DFT results

HgGeTe [P3m1], (0001) surface plane, terminated at a different atomic plane by r2SCAN+rVV10 => surface energy 0.47 J/m^2